Computed values

compound; case; functional; remark; out-of-plane IR intensity per cell [km/mol]
α-cristobalite SiO₂(101) with a single-silanol density of 4.9 nm⁻²; band of the Si-O stretch of OH bonded to Mg and Si (one mode per cell) at the reacting site after the step O-SiMe3* + MgCp2 → O-Mg(C5H5)* + Si(C5H5)Me3 (earlier: SiMe3(NMe2) binds at O-H and loses NMe2 as HNMe2), cell covering 1.6 square nanometres; r2SCAN+rVV10; "not checked against measurements; the product may have lower forms"; 56
otherwise H-passivated (111) surface of Si; band of the bend of SiH bonded to three Si (2 modes per cell) at the reacting site after the step BH3(g) → BH2* + H* (at two neighbouring top atoms (bare Si and bare Si)), cell covering 1.2 square nanometres; rev-vdW-DF2; "not checked against measurements; the product may have lower forms"; 0.0